DFT results

GGA-PBEsol run on Mg3Zn4O7 (space group R3m), neutral Zn vacancy (site 1 of 4), 42-atom cell finished: average outward breathing displacement of the defect's nearest neighbours = 0.257 Å, maximum host-atom displacement = 0.263 Å
GGA-PBEsol run on Ga4ZnMgO8 (space group F-43m), Zn_Ga⁰, 28-atom simulation cell finished: average outward breathing displacement of the defect's nearest neighbours = 0.051 Å, maximum host-atom displacement = 0.057 Å
r²SCAN+D3(BJ) run on Hf3S5Se (space group P3m1), V_Hf⁰ (site 2 of 3), 36-atom simulation cell finished: average outward breathing displacement of the defect's nearest neighbours = 0.003 Å, maximum host-atom displacement = 0.041 Å
DFT-LDA run on BiCuSeO (space group P4/nmm), neutral O vacancy, 32-atom cell finished: average outward breathing displacement of the defect's nearest neighbours = -0.040 Å, maximum host-atom displacement = 0.211 Å